* non-crystalline In–Ga–Zn oxide with [In]:[Ga]:[Zn] = 1:3:6, O atom (neighbours Ga at 1.93 Å (which has 4 O), Zn at 1.96 Å (3 O), Zn at 1.97 Å (4 O), In at 2.25 Å (6 O); 2.26 Å from the defect) at an O vacancy (charge 0; the missing O was bonded to 2 In, 1 Ga and 1 Zn; nearest metals Zn at 1.8 Å, In at 1.8 Å, Ga at 2.3 Å, In at 2.6 Å and Zn at 3.3 Å), spectral broadening 1 eV, measured ZnO peak used as the energy calibration standard: LAK with a full core hole on r2SCAN geometries (remark: not checked against measurements; a learned potential made the glass; it may ionize in a larger cell) cross section at the 1st of 4 maxima in the O K-edge NEXAFS spectrum 0.88 Mb, O K-edge absorption cross section at the 2nd of 4 peaks 0.87 Mb, O K-edge absorption cross section at the 3rd of 4 peaks 0.52 Mb, O K-edge absorption cross section at the 4th of 4 peaks 0.35 Mb
* initially clean Al(111) after adsorption of 10.9 I atoms per nm², removal of one surface atom as AlI2(g), cell area 0.83 nm²: RPBE//r2SCAN+rVV10 (remark: not checked against measurements; a rebuilt layer, which a real surface needn't reach; an upper bound) minimum removal energy over the sites sampled, any ligands coming from the surface 0.94 eV
* amorphous SiO2 bearing 4.1 OH groups per square nanometer, O atom (in a molecule with no bond to the surface; bonded to H and P) of intact adsorbed BuPO3H2, adsorbate coverage of 0.69 per nm²: r2SCAN on r2SCAN+rVV10 geometries (remark: one small patch, and a learned potential made the glass; the surface is metastable, as it has a lower form) initial-state Bader charge of O (no core hole) -1.41 e, final-state partial charge on O from Bader analysis, including the charge of the core hole -0.84 e, screening electrons gained by the adsorbate with the core hole (Bader count, which overstates charge transfer) 0.07
* H-precovered Si(001)-(2×1), reaction site excepted, with one As atom as the nearest non-bonded top-layer neighbour of like type, reaction Cl* + H* → HCl(g) (recombinative desorption) at neighbouring atoms of two dimers in one row (Si-Cl and Si-H), no hydrogen adsorbed on arsenic, 2.36 nm^2 supercell: HSE06-D3(BJ)//r2SCAN+rVV10 (remark: r2SCAN+rVV10 missed its lab check on barriers) barrier height 2.96 eV, reverse reaction barrier relative to the adsorbed product state 0.07 eV, Ea,overall incl. desorption (largest energy increase from any state to a later one) 3.14 eV